Relaxed structures from a DFT study of an O vacancy near the interface of amorphous La2O3 on amorphous SiO2

They can include metastable forms and reference structures, such as a clean host or a free molecule. Learned potentials proposed many of the starting structures, and made any amorphous part.

A periodic cell (La72O247Si70, charge +2), relaxed in HSE06:
389
Lattice="11 11 0 -11 11 0 0 0 26.0342" pbc="T T T"
La -6.304 10.341 0.04
O 4.554 16.716 0.028
O 4.577 5.764 0.06
O -5.282 8.047 0.213
O 5.818 8.06 0.234
La 4.861 10.333 0.159
Si 1.283 14.857 0.186
La -9.8 11.786 0.311
O 0.916 19.097 0.343
O 1.085 8.017 0.475
La 1.307 11.841 0.505
O 2.763 3.383 0.682
O 7.327 10.842 0.678
O -3.658 11.032 0.66
La -2.278 2.972 0.783
O 0.169 3.241 0.831
La -2.387 14.007 0.784
La -0.656 6.28 0.926
O -1.067 11.386 0.918
O 9.905 11.358 0.894
O 2.669 14.357 0.933
La -0.809 17.456 0.892
O -8.19 10.447 1.093
O 0.047 14.268 1.059
O 2.999 10.549 1.181
La 2.695 17.816 1.397
La 2.817 6.674 1.492
O -4.818 14.205 1.476
O 5.935 14.203 1.645
O -2.32 4.834 2.198
La -3.669 8.868 2.179
O -2.34 15.982 2.182
O -5.759 10.325 2.258
La 7.26 8.751 2.382
O -1.512 7.871 2.512
O 5.331 10.316 2.498
La -4.62 5.451 2.567
O 0.955 5.814 2.64
O -1.478 19.166 2.552
O 0.683 16.911 2.655
O -9.76 12.143 2.835
O 8.614 13.046 2.847
O 4.064 16.643 2.911
O 1.369 11.958 3.009
La -4.659 12.192 3.045
O -2.397 13.139 2.956
La 2.22 3.366 3.055
La -4.554 15.895 3.146
O 4.044 5.296 3.306
O 2.973 8.131 3.327
La 6.422 12.279 3.322
O 2.621 19.16 3.345
La -8.04 10.595 3.434
La -0.854 11.091 3.381
La 10.051 11.184 3.402
La 3.019 14.568 3.423
La 3.059 10.469 3.536
O -7.014 12.904 3.507
O -4.689 7.672 3.805
La -0.753 14.954 3.795
O -3.058 10.319 3.903
O 6.42 7.254 3.999
O 7.866 10.229 4.129
La 0.124 7.361 4.219
La 0.254 18.595 4.154
O 4.398 13.053 4.316
La -2.063 3.819 4.447
O -4.164 4.794 4.624
O 0.457 9.601 4.74
O -4.474 14.384 4.849
O 0.56 20.937 4.793
La -6.914 7.101 4.87
La 4.092 7.051 4.909
O 1.265 14.506 4.876
O -0.884 12.639 5.135
O -0.857 1.815 5.173
O 2.232 3.403 5.422
O -5.17 11.646 5.421
O 7.194 13.166 5.358
O -0.823 16.62 5.45
O 3.681 15.895 5.585
O -0.825 5.588 5.726
La -6.466 13.519 5.697
La -3.725 8.972 5.802
O 1.926 7.072 5.949
La 7.37 8.663 5.923
La 1.183 12.374 6.04
La -2.995 12.658 5.974
O 1.867 18.335 6.043
O 2.956 10.645 6.126
O -8.028 11.079 6.098
La 5.492 14.576 6.138
La 1.105 1.45 6.229
O 5.233 8.284 6.684
O -5.785 8.368 6.723
La 1.524 16.088 6.704
La 1.293 5.082 6.945
La 8.591 12.209 6.868
La 1.36 20.332 7.036
La 1.476 9.168 7.075
O -2.26 8.152 7.42
O 7.254 10.423 7.395
O -3.461 10.797 7.402
O -2.089 18.99 7.506
O 10.576 10.887 7.64
O -2.384 14.208 7.567
La -2.121 16.685 7.577
O -2.304 3.398 7.695
La -6.133 10.573 7.68
O 0.065 10.926 7.722
La -2.241 5.866 7.776
La 4.878 10.433 7.832
O 1.452 13.849 7.784
O 1.183 2.844 8.073
O -4.713 5.153 8.108
O -6.082 13.106 8.079
O 5.13 13.122 8.159
O -4.532 16.351 8.261
O -0.056 16.376 8.505
O -0.129 5.544 8.745
O 3.039 9.271 8.725
O -8.191 9.812 8.657
O 2.914 5.43 8.775
La -1.778 10.165 8.847
O 2.941 16.447 8.804
La -6.181 6.884 9.019
La 4.909 6.94 9.101
La 9.23 9.643 9.125
La -4.114 14.28 9.111
La -0.499 14.026 9.239
La 3.175 13.992 9.321
La 6.926 14.216 9.334
La -7.888 14.009 9.428
La -0.583 3.236 9.58
O 5.671 9.124 9.673
O -5.712 9.219 9.747
O 8.794 12.484 9.898
O -1.959 12.367 9.965
O -2.311 15.518 10.129
O -2.443 4.694 10.26
La 1.184 17.167 10.379
O -0.118 19.435 10.382
La 1.343 6.254 10.556
O 0.532 8.566 10.654
O 1.191 14.77 10.687
O 2.599 12.225 10.761
O 1.255 3.803 10.86
La 2.631 9.791 10.932
La -7.979 9.912 10.887
O -8.269 12.279 10.949
O -4.881 6.606 11.103
O 3.213 18.349 11.071
O 6.202 6.63 11.217
O 3.376 7.358 11.204
O -2.416 9.81 11.223
O 8.494 9.869 11.385
O -4.461 13.463 11.416
O 4.194 14.8 11.463
O -6.801 14.853 11.509
La -4.508 8.865 11.637
O 6.516 13.399 11.587
La 6.377 8.898 11.776
La -2.452 12.204 12.095
La 8.521 12.158 12.122
La -2.904 16.394 12.092
La -3.006 5.414 12.272
Si -5.554 14.199 12.34
O 4.719 10.508 12.443
O -6.003 10.565 12.389
Si 5.364 14.165 12.411
La 2.007 13.617 12.493
La -0.709 8.812 12.593
O -0.282 17.293 12.61
La -0.729 19.763 12.599
La 2.09 2.653 12.651
O -0.26 6.337 12.665
La 4.255 17.137 12.738
O 0.072 1.524 12.914
La 4.364 6.12 12.876
O -9.412 9.673 12.952
O 0.066 12.505 13.001
O 1.515 9.713 13.134
O -4.92 15.443 13.14
O -2.141 3.377 13.208
O -2.153 14.375 13.188
O 5.958 15.443 13.192
O 1.981 16.057 13.188
O 2.021 5.133 13.262
O -2.786 7.663 13.339
O -6.294 13.099 13.337
O 4.561 13.073 13.357
O -2.771 18.656 13.392
Si -6.188 11.496 13.671
Si 4.663 11.465 13.716
O -5.275 7.687 13.846
Si 0.604 16.636 13.804
Si 0.62 5.678 13.86
O 9.541 10.745 13.884
O -1.523 10.761 13.893
O 5.737 7.712 13.976
Si -0.354 0.821 14.325
O -7.647 11.212 14.331
Si -8.918 10.185 14.39
Si -0.425 11.825 14.4
O 3.265 11.253 14.515
O -0.222 4.509 14.628
Si -3.845 7.756 14.583
Si 1.996 10.228 14.572
O 6.017 11.294 14.622
O -0.253 15.513 14.619
Si -1.506 3.497 14.681
Si 7.197 7.782 14.65
O -4.901 11.338 14.66
Si -1.552 14.516 14.671
O 0.986 17.832 14.893
O 0.953 6.845 14.989
O -10.09 11.095 15.08
O -0.984 2.051 15.222
O 0.787 11.104 15.236
O -8.444 8.893 15.264
O -1.082 13.07 15.257
O 2.473 8.94 15.443
O -3.636 9.138 15.401
O 7.395 9.198 15.428
O 3.556 17.347 15.409
O 3.54 6.421 15.477
O -3.52 6.557 15.635
O -2.72 15.133 15.631
O -2.675 4.087 15.667
Si 2.267 18.373 15.71
Si 2.223 7.397 15.813
O -3.486 17.635 15.753
Si -4.286 10.508 15.917
Si 6.682 10.55 15.914
O 5.692 15.775 16.191
O -5.326 15.851 16.18
Si -3.706 5.13 16.36
Si -3.715 16.171 16.369
Si 4.26 5.472 16.64
O 7.778 11.5 16.632
Si 4.267 16.408 16.593
O -3.17 11.364 16.711
O -5.524 10.196 16.906
O 3.153 4.339 16.988
O 5.491 10.246 16.964
O 3.169 15.272 16.956
O 2.122 18.384 17.322
O 2.089 7.339 17.426
O 0.971 2.954 17.735
O 1.028 13.83 17.732
O 4.485 17.406 17.848
O 4.495 6.437 17.914
O -3.348 5.167 17.955
Si -2.673 12.124 18.039
Si 8.288 12.182 17.999
O -3.349 16.14 17.957
O -1.106 1.382 18.061
O -1.065 12.3 18.106
Si 2.395 3.563 18.19
O -3.383 13.57 18.169
O 7.564 13.611 18.223
Si 2.425 14.503 18.172
Si 3.346 18.429 18.398
Si 3.338 7.442 18.468
Si -5.786 9.867 18.456
Si 5.189 9.885 18.502
O -7.054 8.897 18.566
O 3.905 8.929 18.57
O -7.606 13.369 18.604
Si -0.24 2.568 18.746
O 3.443 13.361 18.672
Si -0.203 13.514 18.743
Si -2.852 3.956 18.917
O -1.18 14.806 18.87
Si -2.799 14.917 18.861
O -1.234 3.833 18.97
O -4.448 9.166 19.086
O 6.498 9.149 19.151
O -6.143 11.239 19.234
O 4.838 11.229 19.331
O 7.899 11.31 19.286
O 1.999 4.54 19.428
O -3.085 11.337 19.379
O 1.985 15.514 19.366
Si -7.234 12.295 19.747
Si 3.769 12.308 19.848
O 2.845 17.922 19.821
O 2.88 6.944 19.908
Si 7.601 9.94 20.041
Si -3.394 9.929 20.06
O 0.38 2.127 20.184
O -8.561 11.495 20.213
O 0.366 13.145 20.225
O 9.017 9.201 20.32
O 2.434 11.547 20.349
O -3.395 4.073 20.44
O -1.979 9.208 20.39
O -3.298 15.024 20.393
Si 2.506 16.513 20.515
Si 2.518 5.534 20.59
Si -9.882 11.96 21.036
O -6.614 13.158 20.974
Si 1.089 12.01 21.134
O 4.385 13.173 21.077
O 3.834 15.821 21.111
O 3.842 4.818 21.165
O 0.301 19.175 21.242
O 0.055 21.768 21.183
O 0.29 8.188 21.349
O 0.049 10.792 21.26
O -4.232 10.184 21.412
O 6.851 10.284 21.427
Si -0.752 20.39 21.374
Si -0.753 9.413 21.453
O 1.468 16.891 21.708
O 1.491 5.921 21.793
Si -6.571 14.502 21.859
Si 4.369 14.546 21.92
Si -3.572 3.84 22.023
Si -3.497 14.772 21.963
O 2.833 19.058 22.249
O 2.834 8.099 22.307
O -5.077 14.827 22.321
Si 1.317 18.424 22.251
Si 1.329 7.455 22.352
O 5.854 14.879 22.425
O -9.315 12.493 22.459
O -2.968 13.306 22.463
O 1.573 12.578 22.58
O 7.98 13.395 22.559
O -2.858 5.041 22.824
O -2.792 15.951 22.799
O -1.42 20.385 22.838
O -1.422 9.432 22.92
Si -4.715 10.055 22.91
Si 6.288 10.122 22.897
O -6.264 9.639 23.137
O 4.746 9.683 23.075
O -7.411 14.237 23.228
O 3.447 14.359 23.25
Si -7.154 8.311 23.455
Si 3.868 8.379 23.488
O -4.585 11.49 23.645
O -3.854 8.936 23.688
O 7.147 9.014 23.692
O 6.354 11.547 23.663
Si -8.51 13.108 23.719
O -6.145 7.11 23.815
Si 2.394 13.22 23.825
O 0.826 18.633 23.773
O 4.872 7.177 23.856
O 0.873 7.694 23.882
Si -3.425 12.628 23.872
Si 7.519 12.663 23.942
Si -2.289 8.7 24.039
Si -2.292 19.691 23.976
O -2.067 18.112 24.09
O -1.996 7.132 24.167
Si -2.692 5.662 24.304
Si -2.71 16.622 24.263
O 1.348 2.907 24.581
O -2.179 11.89 24.629
O -10.116 10.201 24.708
O 8.753 11.865 24.663
O -7.983 8.607 24.839
O -7.691 12.203 24.766
O 3.305 12.353 24.837
O 1.291 13.958 24.793
O 3.085 8.709 24.888
O -4.002 13.727 24.864
O -4.195 16.838 24.916
O -4.141 5.909 25.019
O 0.895 10.206 24.96
O 6.951 13.708 25.002
Si 1.304 19.705 24.951
Si 1.385 8.717 25.097
O -1.8 4.836 25.315
Si -5.498 6.766 25.285
Si 5.542 6.794 25.306
O -1.821 15.862 25.328
O 9.051 9.295 25.439
O -2.033 9.338 25.508
La -6.066 14.508 25.667
O 1.349 5.416 25.819
La 4.803 14.402 25.754
Si 1.369 3.845 25.954
Si 8.747 10.82 25.958
Si -2.224 10.907 25.956
O 1.268 16.422 25.997

A periodic cell (La72O247Si70, charge +1, net moment 1 μB), relaxed in HSE06:
389
Lattice="11 11 0 -11 11 0 0 0 26.0342" pbc="T T T"
Si 1.354 3.845 0.059
La -6.082 10.442 0.111
La 4.88 10.394 0.119
Si 1.362 14.905 0.055
O 4.594 16.79 0.068
O -5.272 8.121 0.28
O 5.682 8.076 0.284
O 0.94 19.203 0.325
O 0.98 8.115 0.35
La -9.664 11.845 0.464
La 1.344 11.89 0.459
O 7.398 10.793 0.62
O -3.577 10.85 0.608
La -2.307 2.985 0.775
La -2.267 14.013 0.778
O 2.721 14.351 0.826
O 0.089 3.226 0.853
O 2.712 3.323 0.856
La -0.677 6.392 0.907
O -1.014 11.417 0.854
O 9.962 11.401 0.868
O 0.116 14.281 0.872
La -0.682 17.457 0.914
O -7.982 10.473 1.125
O 2.986 10.457 1.112
La 2.81 6.891 1.363
La 2.781 18.085 1.395
O -4.856 14.271 1.534
O 6.009 14.299 1.55
O -2.278 4.927 2.175
O -2.189 15.949 2.215
O -1.488 8.09 2.542
La -3.68 9.004 2.475
La 7.266 9.008 2.532
O -5.598 10.586 2.453
O 5.336 10.554 2.482
O -1.522 19.198 2.54
O 0.93 6.002 2.595
O 0.911 17.175 2.593
La -4.627 5.409 2.674
La -4.511 16.329 2.761
O 4.103 5.59 2.923
O 1.329 11.982 2.932
O 8.511 13.047 2.882
O -2.348 13.072 2.881
O 4.06 16.764 2.939
O -9.661 12.001 2.983
La 2.737 3.726 3.329
La -0.88 11.108 3.316
La 10.081 11.171 3.321
La 2.694 14.883 3.294
O 2.765 8.167 3.366
O -8.282 8.347 3.393
La -4.592 12.546 3.395
La 6.221 12.573 3.361
La 3.02 10.48 3.476
La -7.835 10.645 3.487
O 6.355 7.486 4.03
O -4.655 7.55 3.971
O -6.876 13.192 4.077
La 0.242 7.511 4.164
O 4.039 13.338 4.193
La 0.142 18.612 4.201
La -1.695 3.948 4.26
O -2.992 10.237 4.344
La -1.42 14.906 4.268
O 7.969 10.227 4.408
O -4.059 4.303 4.54
O -4.059 15.123 4.543
O 0.545 9.798 4.704
O 0.981 14.722 4.844
La 4.01 7.027 4.942
O 0.286 20.895 4.928
O -0.811 1.817 5.033
La -7.027 7.166 4.951
O -0.81 12.632 5.091
O 3.437 4.792 5.547
O -0.852 5.673 5.65
O 6.469 12.618 5.629
O 3.541 15.974 5.629
O -1.021 16.829 5.644
O -4.553 12.498 5.7
La 1.359 12.605 5.714
La 1.224 1.394 5.904
O -8.034 10.707 6.021
O 3.039 10.753 5.983
O 1.826 7.319 6.069
La 7.341 8.544 6.106
La -3.674 8.551 6.056
La -5.678 14.442 6.142
O 1.761 18.359 6.059
La 5.313 14.544 6.152
La 8.476 11.977 6.414
La -2.48 11.973 6.527
La 1.401 5.153 6.835
La 1.409 16.153 6.757
O -5.811 8.19 6.854
O 5.192 8.156 6.864
La 1.341 9.443 6.97
La 1.289 20.375 7.082
O -2.262 14.128 7.545
O -2.3 3.059 7.562
O -3.693 10.285 7.61
O 7.315 10.349 7.609
O -0.505 10.813 7.627
O 1.451 2.796 7.714
La 4.799 10.53 7.728
O 10.604 11.159 7.694
O 1.431 13.778 7.719
La -2.237 5.545 7.797
O -2.32 7.816 7.765
La -6.178 10.508 7.757
La -2.218 16.635 7.76
O -2.218 18.944 7.821
O -4.76 15.946 8.037
O -4.746 4.921 8.075
O -6.024 13.026 8.245
O 4.963 13.019 8.225
O -0.119 5.237 8.641
O -0.105 16.294 8.612
O -8.238 9.853 8.683
O 2.748 9.909 8.672
O 2.873 5.414 8.823
O 2.894 16.422 8.841
La 4.802 6.793 9.05
La -6.168 6.787 9.053
La -1.767 9.652 9.138
La -0.468 2.816 9.202
La 9.282 9.831 9.166
La -0.479 13.933 9.229
La 6.98 13.901 9.223
La -4.008 13.969 9.207
La -7.857 13.953 9.367
La 3.136 13.959 9.353
O -5.836 9.14 9.805
O 5.139 9.155 9.81
O 8.874 12.332 10.031
O -2.127 12.381 9.96
O -2.463 4.472 10.108
O -2.433 15.512 10.111
La 1.191 17.112 10.444
La 1.137 6.089 10.475
O -0.05 8.397 10.496
O 0.083 19.591 10.48
O 1.13 3.663 10.722
O 1.156 14.71 10.723
La -8.161 9.822 10.904
La 2.905 9.845 10.887
O -8.373 12.222 10.882
O 2.649 12.239 10.891
O -4.872 6.581 11.101
O 6.123 6.578 11.083
O 3.184 7.267 11.116
O 3.199 18.276 11.134
O -2.557 9.825 11.402
O 8.468 9.818 11.394
O -4.499 13.409 11.513
O 6.501 13.388 11.539
O -6.856 14.806 11.494
O 4.154 14.803 11.498
La -4.654 8.85 11.704
La 6.371 8.839 11.682
La -2.988 5.333 12.095
La -2.477 12.153 12.147
La -2.992 16.344 12.102
La 8.508 12.153 12.219
O -6.186 10.522 12.447
O 4.87 10.539 12.431
Si -5.632 14.169 12.37
Si 5.369 14.166 12.382
La 1.984 2.589 12.554
La -0.767 8.729 12.636
La 2.001 13.602 12.556
O -0.307 17.282 12.623
La -0.734 19.754 12.623
O -0.345 6.24 12.658
La 4.237 6.092 12.771
La 4.251 17.088 12.785
O 0.011 1.471 13.008
O 1.533 9.683 13.017
O 0.016 12.486 12.961
O -9.472 9.703 13.058
O -5.012 15.441 13.141
O -2.178 3.37 13.233
O 1.944 5.055 13.191
O -2.179 14.373 13.207
O 5.995 15.435 13.152
O 1.956 16.059 13.202
O -2.829 7.574 13.349
O -2.818 18.585 13.342
O -6.399 13.083 13.355
O 4.599 13.085 13.371
Si -6.287 11.484 13.713
Si 4.732 11.482 13.708
Si 0.57 5.609 13.838
Si 0.579 16.635 13.82
O -5.32 7.673 13.888
O 5.686 7.68 13.86
O -1.511 10.72 13.935
O 9.492 10.697 13.968
Si -0.417 0.784 14.423
O 3.307 11.198 14.432
Si -0.412 11.801 14.379
Si -8.974 10.203 14.496
Si 2.024 10.188 14.456
O -7.709 11.235 14.461
Si -3.87 7.732 14.592
Si 7.13 7.735 14.579
O -4.948 11.337 14.641
O 6.068 11.346 14.647
O -0.264 15.504 14.636
Si -1.554 3.488 14.708
O -0.238 4.459 14.665
Si -1.556 14.499 14.681
O 0.944 6.806 14.926
O 0.955 17.83 14.912
O -10.161 11.081 15.206
O 0.848 11.091 15.151
O -1.056 13.052 15.245
O -1.086 2.031 15.276
O -8.487 8.9 15.344
O 2.485 8.889 15.325
O 3.523 6.359 15.413
O 7.337 9.149 15.359
O -3.649 9.156 15.352
O 3.527 17.36 15.42
O -2.71 4.115 15.678
O -3.563 6.602 15.719
Si 2.222 7.361 15.74
O -2.722 15.104 15.655
O -3.576 17.591 15.695
Si 2.231 18.369 15.741
Si -4.302 10.516 15.892
Si 6.699 10.516 15.901
O -5.347 15.773 16.176
O 5.663 15.784 16.191
Si -3.737 5.148 16.378
Si -3.747 16.138 16.358
Si 4.241 5.423 16.593
Si 4.249 16.432 16.602
O -3.193 11.405 16.67
O 7.813 11.389 16.69
O -5.517 10.199 16.909
O 5.473 10.216 16.911
O 3.124 4.31 16.96
O 3.139 15.312 16.969
O 2.096 7.347 17.355
O 2.093 18.35 17.354
O 0.99 2.879 17.741
O 0.994 13.891 17.726
O 4.484 6.419 17.844
O -3.379 16.15 17.949
O 4.485 17.432 17.851
O -3.37 5.154 17.97
Si -2.698 12.146 18.013
Si 8.302 12.144 18.029
O -1.09 1.327 18.118
O -1.091 12.336 18.088
Si 2.397 3.534 18.18
O -3.414 13.587 18.185
O 7.591 13.589 18.182
Si 2.402 14.531 18.179
Si 3.339 7.43 18.407
Si 3.335 18.441 18.407
O -7.082 8.919 18.547
O 3.924 8.907 18.542
Si -5.797 9.871 18.456
Si 5.201 9.871 18.457
O -7.57 13.38 18.623
O 3.42 13.361 18.614
Si -0.228 13.545 18.737
Si -0.225 2.536 18.763
O -1.213 3.817 18.922
Si -2.832 3.933 18.891
O -1.213 14.827 18.89
Si -2.833 14.938 18.876
O -4.473 9.152 19.095
O 6.534 9.156 19.08
O -6.14 11.239 19.249
O 4.847 11.225 19.267
O -3.109 11.329 19.331
O 1.982 4.53 19.397
O 7.873 11.344 19.353
O 1.994 15.521 19.404
O 2.873 6.93 19.842
Si -7.21 12.312 19.776
Si 3.78 12.308 19.78
O 2.86 17.939 19.838
Si -3.383 9.92 20.024
Si 7.617 9.918 20.021
O 0.391 2.157 20.222
O 0.377 13.16 20.198
O -1.948 9.204 20.273
O 9.061 9.214 20.252
O -8.542 11.537 20.259
O 2.447 11.544 20.28
O -3.346 4.047 20.419
O -3.326 15.065 20.409
Si 2.518 5.529 20.546
Si 2.529 16.532 20.542
O -6.577 13.172 20.997
O 4.418 13.183 20.987
O 3.846 4.818 21.116
Si -9.864 11.997 21.084
Si 1.111 12.01 21.081
O 3.876 15.84 21.095
O 0.346 8.211 21.225
O 0.059 10.803 21.18
O 0.342 19.201 21.216
O 0.082 21.791 21.179
Si -0.727 9.411 21.342
Si -0.724 20.409 21.33
O 6.847 10.146 21.415
O -4.152 10.179 21.414
O 1.5 5.938 21.747
O 1.514 16.935 21.749
Si -6.577 14.527 21.869
Si 4.42 14.539 21.857
Si -3.523 3.827 22.002
Si -3.515 14.822 21.988
Si 1.356 7.487 22.267
O 2.877 8.1 22.253
Si 1.36 18.487 22.255
O 2.882 19.1 22.256
O -5.093 14.871 22.351
O 5.899 14.856 22.376
O -9.316 12.522 22.517
O 1.632 12.555 22.517
O -2.969 13.368 22.493
O 8.042 13.391 22.532
O -2.848 5.035 22.818
O -1.418 9.408 22.791
O -2.823 16.004 22.824
O -1.435 20.421 22.771
Si -4.669 10.088 22.906
Si 6.32 10.095 22.905
O -6.22 9.685 23.109
O 4.769 9.693 23.107
O -7.445 14.293 23.219
O 3.52 14.327 23.188
Si -7.119 8.379 23.474
Si 3.883 8.377 23.465
O -4.575 11.533 23.624
O 6.403 11.553 23.595
O -3.807 8.999 23.727
O 4.908 7.192 23.829
O 0.854 7.765 23.773
O 7.184 9.029 23.752
Si -8.502 13.152 23.774
Si 2.458 13.199 23.759
O 0.846 18.779 23.756
O -6.111 7.187 23.862
Si -3.417 12.662 23.894
Si 7.562 12.663 23.911
Si -2.227 8.705 23.968
O -1.986 18.139 24.023
Si -2.234 19.713 23.953
O -1.972 7.132 24.077
Si -2.683 5.682 24.289
Si -2.671 16.686 24.28
O -2.169 11.895 24.609
O 8.794 11.883 24.639
O 1.392 2.937 24.682
O 1.372 14.014 24.663
O -7.952 8.698 24.841
O 3.06 8.68 24.843
O 0.957 10.31 24.817
O -10.033 10.35 24.756
O -7.604 12.3 24.813
O 3.351 12.338 24.792
O -4.003 13.723 24.925
Si 1.342 19.835 24.946
O -4.12 5.979 25.012
Si 1.356 8.799 24.985
O 6.966 13.708 24.956
O -4.111 16.978 24.997
O -1.803 4.871 25.32
Si -5.461 6.845 25.333
Si 5.533 6.821 25.303
O -1.782 15.911 25.331
O -1.83 9.333 25.398
O 9.187 9.322 25.385
La -6.117 14.463 25.729
La 4.837 14.506 25.685
O 1.363 5.417 25.919
Si 8.829 10.826 25.921
Si -2.147 10.857 25.904
O 4.571 5.736 26.011
O 1.382 16.482 25.953
